compound  symmetry  case  method  remark  result
hexagonal TaAu3  #194  -  DFT (r2SCAN)  -  mean atomic volume 17 Å³ per atom
monoclinic GaAl3N3P  #8  -3% biaxial strain in the (010) plane  DFT (r2SCAN)  -  mean atomic volume 12 Å³ per atom
rhombohedral ordered AlP0.4As0.2Sb0.4  #160  -3% biaxial strain in the (0001) plane  hybrid DFT (HSE06)  -  theoretical minimum vertical band gap 1.251 eV; energy relative to the unstrained structure 22.29 meV atom⁻¹; mean in-plane stress (negative in compression) -5.075 GPa
SnCd4Se5  I-4  +3% biaxial strain in the (001) plane, other dimensions held  DFT (PBEsol)  without LO-TO splitting  highest phonon wavenumber at q = 0 (without LO–TO splitting) 162 1/cm
tetragonal Mo2WB2  #127  -  PET-MAD-S 1.6 (machine-learned potential)  -  Hill-averaged shear modulus GH 158.9 GPa; Young's modulus (Voigt–Reuss–Hill average) 393.4 GPa; elastic stiffness coefficient c11 472.6 GPa; elastic stiffness coefficient c12 141.1 GPa; elastic stiffness coefficient c13 143.9 GPa; elastic stiffness coefficient c33 448.6 GPa
orthorhombic La3Zn2  #71  -  LAK  -  DOS within ~0.2 eV of EF 1.157 states/eV per atom
K2PdSe2  Immm  -  DFT (PBEsol)  doubtful  average high-frequency dielectric constant 6.679; polarization-averaged long-wavelength refractive index 2.584
tetragonal BaMgCu  #129  -  rVV10  -  DOS within ~0.4 eV of EF 0.742 states/eV per atom
MgTl2Te4  R-3m  -  HSE06+D3(BJ)  doubtful  theoretical energy gap 0.4 eV
cubic ScMnCuPt  #216  -  MACE-MPA-0 (machine-learned potential)  -  mean atomic volume 16 Å³ per atom
triclinic ordered Ta0.5Nb0.5WMo4  #2  +1.2% biaxial strain in the (100) plane  DFT (PBEsol)  without LO-TO splitting  highest phonon wavenumber at q = 0 (without LO–TO splitting) 270 1/cm
Ta8AlGaGe2  P422  +1.2% biaxial strain in the (001) plane  DFT (r2SCAN)  -  lowest q = 0 optical phonon frequency ν_opt (minus sign if imaginary) 92.36 1/cm